Q: What does LDA give for CsYO2 [P4mm]?
A: The density is 5.241 g/cm³, the mean distance to the nearest neighbour is 2.319 Å, the lattice constant a is 4.220 Å, the lattice constant c is 4.516 Å and the mean distance from the Y site to its 4 nearest neighbours is 2.168 Å.

Task: estimate the rev-vdW-DF2 result for Ti2STe3 [P3m1].
Answer: density 5.607 g/cm³, mean distance to the nearest neighbour 2.671 Å, lattice constant a 3.616 Å, lattice constant c 13.36 Å and mean distance from the Ti site to its 6 nearest neighbours 2.706 Å

Task: estimate the PBEsol result for In3P2Sb [C222].
Answer: density 5.176 g/cm³, mean distance to the nearest neighbour 2.602 Å, lattice constant a 6.086 Å, lattice constant b 18.24 Å and lattice constant c 6.106 Å

Q: What does PBEsol give for BaSrZr2Se6 [P-6m2]?
A: The density is 5.451 g/cm³, the mean distance to the nearest neighbour is 2.836 Å, the lattice constant a is 7.026 Å, the lattice constant c is 6.279 Å and the mean distance from the Se site to its 2 nearest neighbours is 2.666 Å.